Calculated properties

SnSi<sub>2</sub>Ge<sub>3</sub> (I-4m2, tetragonal), (100) surface plane, 8.1 Å film with H-terminated surfaces; optB86b-vdW; valence band maximum below the vacuum level 4.49 eV
alpha-Mg<sub>3</sub>Bi<sub>2</sub> (P-3m1, trigonal), (11-20) surface plane, 9.3 Å slab; DFT-PBE; valence band maximum below the vacuum level 3.91 eV